First-principles data

Crystal & Symmetry & System & Theory & Remark & Result & measured \\
\hline
monoclinic HfO2 & - & lead-for-hafnium substitution, net magnetization 1 μB (q = +1), 0 μB (q = 0) & HISS & the host itself traps this carrier about as well; this method missed its lab check & (0/+1) charge transition level above the VBM 0.70 eV; (0/+1) charge transition level below the CBM 5.88 eV & - \\
Ga-site Sn in free-standing GaS single layer & - & - & rev-vdW-DF2 & such values missed their lab check & (0/+1) charge transition level above the VBM 1.49 eV; (0/+1) charge transition level below the CBM 0.94 eV; ε(+1/0) vs. vacuum -4.96 eV; (-1/0) charge transition level above the VBM 2.01 eV; (-1/0) charge transition level below the CBM 0.42 eV; ε(0/-1) vs. vacuum -4.44 eV & - \\
alpha-Si3N4 & P31c & rhodium-for-silicon substitution, substitutional on Wyckoff letter c (multiplicity 6), nitrogen coordination number 4, mean neighbour distance 1.74 Å & HSE06 & less sure for a partly filled d or f shell; an unsure finite-size correction; the carriers may be the host's own; a charge may not be stable; the host's gap may be too narrow & (-5/-4) charge transition level above the VBM 5.66 eV; (-5/-4) charge transition level below the CBM 0.48 eV & - \\
F_Se adjacent to V_Se in the same Se plane, free-standing 2H-WSe2 single layer & - & - & dielectric-dependent range-separated hybrid r2SCAN & the same atoms are lower as another defect; such values missed their lab check & (0/+1) charge transition level above the VBM 1.04 eV; (0/+1) charge transition level below the CBM 1.53 eV; ε(+1/0) vs. vacuum -4.72 eV; (-1/0) charge transition level above the VBM 1.98 eV; (-1/0) charge transition level below the CBM 0.60 eV; ε(0/-1) vs. vacuum -3.79 eV & - \\
AlN & - & iron-for-aluminum substitution, lowest formation energy configuration for each q & HSE06 & not checked against measurements & (-1/0) charge transition level above the VBM 3.36 eV; pressure coefficient of the energy separation from the VBM up to the (0/-1) level 15 meV/GPa; d(E_C − E_T)/dp, 0/-1 level 29 meV/GPa & AlN (P63mc): defect level above the valence band = 3 eV (for Fe, acceptor, (-/0), Al site, photoluminescence excitation spectroscopy) \\
YAl3N4 & Cm & hafnium-for-aluminum substitution, alloy with ordered site occupancy, 2a crystallographic site with 4 adjacent nitrogen atoms, 1.95 Å away on average & DD-RSH-CAM & spin-orbit coupling matters here, and is left out; less sure for a partly filled d or f shell; this method missed its lab check & (0/+1) charge transition level above the VBM 4.11 eV; (0/+1) charge transition level below the CBM 0.16 eV & - \\
InP & - & zinc-for-indium substitution & DD-RSH-CAM + a hydrogenic model with r2SCAN's band mass & this method missed its lab check & (-1/0) charge transition level above the VBM 0.04 eV; (-1/0) charge transition level below the CBM 1.41 eV & InP (F-43m): defect level above the valence band = 46.4 meV (for Zn, acceptor, In site), defect level above the valence band = 47 meV (for Zn, acceptor, cation site, photoluminescence) \\
Cl on S's site in free-standing monolayer WSSe (Janus 2H) & - & - & HSE06 & such values missed their lab check & (0/+1) charge transition level above the VBM 1.52 eV; (0/+1) charge transition level below the CBM 0.72 eV; ε(+1/0) vs. vacuum -4.30 eV; (-1/0) charge transition level above the VBM 2.37 eV; (-1/0) charge transition level below the CBM -0.13 eV; ε(0/-1) vs. vacuum -3.45 eV & - \\
ordered Hf0.5Zr0.5O2 & Cmmm & gadolinium-for-hafnium substitution & HSE06 & a lower state may be missing; the host's gap may be too narrow; not checked against measurements; 4f levels left out & (-1/+1) charge transition level above the VBM 0.34 eV; (-1/+1) charge transition level below the CBM 4.98 eV & - \\
tetragonal perovskite BaTiO3 & - & interstitial ruthenium & HSE06 & the perfect host is probably unstable at 0 K; a lower state may be missing; less sure for a partly filled d or f shell; the host's gap is unsure; this method missed its lab check & (0/+1) charge transition level above the VBM 3.02 eV; (0/+1) charge transition level below the CBM 0.35 eV & - \\
3R-MoS2 & - & interstitial aluminum & G₀W₀@r2SCAN + r2SCAN+rVV10 relaxation energies & a charge may not be stable; a lower state may be missing; an unsure finite-size correction; not converged with the cell's size; not checked against measurements & (+2/+3) charge transition level above the VBM -0.06 eV & - \\
ZnInGaO4 & R3m & strontium-for-indium substitution & r2SCAN with HSE06 band edges + a polaron self-interaction correction & may be too deep; the host's gap may be too narrow; this method missed its lab check & (-1/0) charge transition level above the VBM 0.69 eV; (-1/0) charge transition level below the CBM 2.33 eV & - \\